First-principles data

crystal & symmetry & system & measured & theory & remark & result \\
\hline
BaIr2B2 & I4/mmm & - & - & r²SCAN+rVV10 & - & volume 17.5 Å³/atom \\
CaZrSb$_{2}$ & P$\bar{3}$m1 & - & - & r2SCAN & - & density 5.39 g/cm³; energy above competing phases 28 meV/atom; cohesive energy 4.18 eV/atom; states at Fermi level 0.33 per eV per atom \\
Ca2MgIr2 & Immm & - & - & r2SCAN & the magnetic order is undecided & largest atomic moment 0.27 μB; magnetisation 0.06 T; size of the spin polarisation at Fermi level 24 %; lead of parallel spins over the best other order 1 meV per magnetic atom \\
HgF$_{2}$·H$_{2}$O & P2$_{1}$/c & - & - & r²SCAN+rVV10 & - & net moment 0.00 μB/atom \\
Ni$_{10}$Ir$_{5}$OsTe$_{32}$ & C2/m & - & - & r2SCAN & - & volume 24.2 Å³/atom \\
AcTiGe3 & P63/mmc & (10-10) surface & - & r2SCAN & - & surface energy 1.12 J/m2 \\
Cs$_{2}$PtTe$_{3}$ & P2$_{1}$/m & - & - & r²SCAN+rVV10 & - & energy above competing phases 12 meV/atom \\
YMnZr5Mo11O48 & Cm & - & - & r²SCAN+rVV10 & - & volume 15.2 Å³/atom \\
Fe2Pt & I4/mmm & (110) surface, slab: large & - & r2SCAN & - & adsorption energy of F by r2SCAN -1.19 eV \\
NbVC$_{2}$ & R$\bar{3}$m & - & - & r2SCAN & - & shear modulus 214 GPa; Young's modulus 513 GPa \\
SiC & Pbca & - & SiC (phase not stated): formation enthalpy = -15 kcal/mol (298 K) & r2SCAN & - & energy of formation -0.27 eV/atom \\
ScCoSi & Pnma & - & - & r2SCAN & - & energy of formation -0.78 eV/atom \\
Si & P$\bar{3}$m1 & - & - & r²SCAN, for its lowest face & - & surface energy 0.33 J/m²; ionisation energy of the face 4.57 eV \\
Li31ZnO(CN2)15(OH) & Cm & - & - & r²SCAN+rVV10 & - & hole self-trapping energy 0.88 eV; depth of the self-trapped hole's level 1.79 eV \\
Ca$_{15}$PtSn$_{16}$O$_{48}$ & P1 & - & - & B3LYP & - & calculated band gap with spin-orbit coupling 2.80 eV; density 5.26 g/cm³; energy above competing phases 26 meV/atom \\
Cu$_{17}$AlP$_{9}$(301) slab & I$\bar{4}$m2 & - & - & r2SCAN & - & surface energy 0.75 J/m2 \\